1. IrPt5 in No. 12: DFT-LDA density of states within about 0.2 eV of the Fermi level 1.605 states/eV per atom
2. Sc2V3Rh in No. 166: DFT (r2SCAN) elastic constant C33 195.2 GPa, elastic constant C44 38.65 GPa, Poisson's ratio (Hill average) 0.426, longitudinal speed of sound in a polycrystal 5.400 km/s, transverse speed of sound in a polycrystal 1.944 km/s, elastic Debye temperature 259.0 K
3. Cr3NiP4 in P-1: DFT (r2SCAN) (remark: not the ground state) density of states within about 0.4 eV of the Fermi level 0.454 states/eV per atom, spin polarisation near the Fermi level -9.87 %, largest spin moment on one atom 2.154 μB
4. La7YO12 in No. 6: B3PW91 calculated band gap 4.1 eV
5. MgSc4Ag2Zn in No. 166: DFT (r2SCAN) elastic constant C33 146.3 GPa, elastic constant C44 27.21 GPa, Poisson's ratio (Hill average) 0.306, longitudinal speed of sound in a polycrystal 4.925 km/s, transverse speed of sound in a polycrystal 2.603 km/s, elastic Debye temperature 317.7 K
6. T′-La2CuO4, +2.4% shear, axes [100] and [001]: DFT (PBEsol) calculated band gap 0.0 eV
7. TaNbSi2 in No. 166: PET-MAD-S 1.6 (machine-learned potential) shear modulus (Hill average) 65.51 GPa, Young's modulus (Hill average) 172.1 GPa, elastic constant C11 241.7 GPa, elastic constant C12 86.31 GPa, elastic constant C13 133.9 GPa, elastic constant C33 194.8 GPa
8. BaFe2Si in P63/mmc: DFT (r2SCAN) (remark: doubtful) energy of formation 0.0 eV/atom
9. In9SnBi2 in No. 123, -0.5% biaxial strain parallel to (001): DFT-LDA density of states within about 0.4 eV of the Fermi level 0.492 states/eV per atom
10. Ir3Al in I4/mcm, at 10 GPa: DFT (r2SCAN) reflectance at 589 nm 59.06 %, refractive index at 589 nm 3.793, extinction coefficient at 589 nm 3.754, refractive index at 193 nm 1.573, extinction coefficient at 193 nm 1.926
11. Sr2Li2TiSe5 in No. 12: SevenNet-l3i5 (machine-learned potential) lowest optical phonon at the zone centre (negative if imaginary) -98.48 cm⁻¹
12. C40 NbSi2, +1.5% biaxial strain parallel to (10-10): DFT (r2SCAN) density of states within about 0.2 eV of the Fermi level 0.370 states/eV per atom, energy relative to the unstrained cell 9.175 meV/atom, mean in-plane stress, positive in tension 6.678 GPa
13. YRu2Cd3 in No. 191: hybrid DFT (HSE06) density of states within about 0.2 eV of the Fermi level 0.784 states/eV per atom, elastic constant C11 103.6 GPa, elastic constant C12 135.7 GPa, elastic constant C13 81.39 GPa, elastic constant C33 217.8 GPa, elastic constant C44 46.51 GPa
14. Cu2SiSe3 in No. 8, Cm ordering: DFT (r2SCAN) density 5.180 g/cm³, mean distance to the nearest neighbour 2.311 Å, lattice constant a 6.794 Å, lattice constant b 11.73 Å, lattice constant c 6.697 Å, β of the conventional cell 109.7 °; vs measured: Cu2SiSe3 (β, monoclinic, Cc): density 5.237 g/cm³ (X-ray density)
15. Ru3Pt in No. 44, +3% shear, axes [100] and [010]: SevenNet-l3i5 (machine-learned potential) energy relative to the unstrained cell 2.779 meV/atom, shear stress 2.057 GPa
16. RbKPb2Bi2 in No. 156: DFT (PBEsol) volume 40 Å³/atom